- CaCo$_2$B$_2$ (No. 139): a learned potential, at 300 K with vibrations, on a structure that the potential relaxed and DFT didn't volume at 300 K from a machine-learned potential including vibrational effects 12.59 Å³/atom